First-principles data

Calculations on the Σ43 (335)[1-10] symmetric tilt grain boundary in fcc Cu with r2SCAN (remark: may depend on the cell's size) yield a radius of the largest interstitial hole, to the nearest nucleus of 1.93 Å.